Ca2Ga3Al [Cm], (010) surface, 6.7 Å film / DFT-PBEsol / surface energy σ 0.99 J/m²
hexagonal chromium nitride (CrN<sub>2</sub>) [P-6m2, hexagonal], (11-20) slab, 9.4 Å film / TM (remark: doubtful: it includes the strain energy of another functional's geometry) / surface energy σ 2.99 J/m²
Mg3Pd3Ga2 [Cmcm], (110) surface, 7.7 Å film / HSE12s (remark: doubtful: it includes the strain energy of another functional's geometry) / surface energy σ 1.06 J/m²
tetragonal cesium gold hydride (Cs<sub>2</sub>AuH<sub>5</sub>) [I4mm, tetragonal], (100) slab, 6.2 Å film / SevenNet-l3i5 (machine-learned potential) / surface energy σ 0.14 J/m²